Task: estimate the PET-OMat-S (machine-learned potential) result for Pt3RhCa2 in R-3m.
Answer: incompressibility 130 GPa

Task: estimate the MACE-MPA-0 (machine-learned potential) result for Pb4K3CsO6 in R3.
Answer: incompressibility 17 GPa

Task: estimate the r2SCAN result for Hg3Pt2Sr in P6/mmm.
Answer: incompressibility 88 GPa

Q: What does rVV10 give for Hf2WS5Te in P3m1?
A: The incompressibility is 44 GPa.

Q: What does PBEsol give for GaLaMgCa in F-43m?
A: The incompressibility is 41 GPa.

Q: What does MACE-MPA-0 (machine-learned potential) give for In2GdRbI6 in R3?
A: The incompressibility is 8 GPa.

Q: What does HSE06 give for Al2Rh3Y in P6/mmm?
A: The incompressibility is 157 GPa.

Q: What does HSE06 give for Zn4Te3Se in Cm?
A: The incompressibility is 32 GPa.

Task: estimate the PET-MAD-S 1.6 (machine-learned potential) result for Sn5SSe4 in C2/m.
Answer: incompressibility 51 GPa

Q: What does SOGGA give for Ru7Co in Fm-3m?
A: The incompressibility is 345 GPa.

Task: estimate the PBEsol result for NiCuSb in P4/nmm.
Answer: incompressibility 124 GPa

Task: estimate the HSE06 result for In2AuPt in P-3m1.
Answer: incompressibility 100 GPa

Task: estimate the BLYP result for AlAgZr in P-6m2.
Answer: incompressibility 96 GPa

Q: What does PBEsol give for AuTi4C2S in P-6m2?
A: The incompressibility is 183 GPa.

Q: What does PBEsol give for Mo2PbSrO8 in I-4?
A: The incompressibility is 73 GPa.

Task: estimate the PBEsol result for Pb2Ag2LaSr in P-3m1.
Answer: incompressibility 45 GPa

Task: estimate the PBEsol result for Pt2Zr3HfN2 in P3m1.
Answer: incompressibility 199 GPa

Q: What does HSE06 give for BaSrAuP in F-43m?
A: The incompressibility is 43 GPa.

Task: estimate the r2SCAN+rVV10 result for ZrSn2S3Te3 in P3m1.
Answer: incompressibility 31 GPa

Task: estimate the HSE06 result for TaSrO3 in P4/mbm.
Answer: incompressibility 190 GPa

Task: estimate the rVV10 result for NiSe6I2 in P-1.
Answer: incompressibility 22 GPa

Q: What does PBEsol give for SnSi5 in I-4m2?
A: The incompressibility is 81 GPa.

Q: What does SevenNet-0 (machine-learned potential) give for CoTi2Na3O6 in C2/m?
A: The incompressibility is 100 GPa.

Task: estimate the PBEsol result for AlScN2 in P2/m.
Answer: incompressibility 227 GPa

Q: What does PBEsol give for NiPtCaSi2 in I-4m2?
A: The incompressibility is 123 GPa.

Task: estimate the LDA result for TiCdN2 in R-3m.
Answer: incompressibility 223 GPa

Task: estimate the PBEsol result for CoCa4 in Pm-3m.
Answer: incompressibility 27 GPa

Task: estimate the SevenNet-l3i5 (machine-learned potential) result for Cr2Ti3Si2C7 in R3m.
Answer: incompressibility 179 GPa

Q: What does PBEsol give for Li2PbF6 (lithium hexafluoroplumbate) in P-31m?
A: The incompressibility is 56 GPa.

Q: What does PET-OMAD-S (machine-learned potential) give for Ca3STe2 in P-3m1?
A: The incompressibility is 44 GPa.

Q: What does PBEsol give for CsIrTe2 in P-3m1?
A: The incompressibility is 51 GPa.

Task: estimate the PET-MAD-S 1.6 (machine-learned potential) result for LaFrO2 in P63/mmc.
Answer: incompressibility 75 GPa